{"formula": "HfZr2", "sg": "Cmcm", "case": "(401) surface", "xc": "r2SCAN meta-GGA", "workfunction [eV]": 3.46}